First-principles data

Crystal, Symmetry, Case, Theory, Remark, Substitution energy E_sub [eV]
tetragonal Ti2RhSi2, No. 127, "point defect Ga_Si, substitution level 1/12", r²SCAN, -, 0.81
rhombohedral TiNiAl5, No. 160, "point defect Ta_Ti, substitution level 1/4", AM05, doubtful: it includes the strain energy of another functional's geometry, 0.28
trigonal Pd2P, No. 157, "point defect Zn_Pd (11-fold site), substitution level 1/18", WC, doubtful: it includes the strain energy of another functional's geometry, 0.68
monoclinic NaMnO4, No. 14, "point defect Cr_Mn, substitution level 1/4", GGA-PBEsol, -, -0.06
Heusler TaCo2Al, -, "point defect Ni_Al, substitution level 1/8", r2SCAN+rVV10, doubtful, 2.04
hexagonal TaWSe4, No. 187, "point defect Mo_W, substitution level 1/4", DFT-LDA, doubtful: it includes the strain energy of another functional's geometry, -0.48
InSb2O4Br, P4/mmm, "Se substituting for Br, 1 in 4", SOGGA, doubtful: it includes the strain energy of another functional's geometry, 1.84
epsilon-FeSi, P213, "Sn substituting for Fe, 1 in 16", r2SCAN+rVV10, doubtful: the cell isn't fully relaxed, 3.65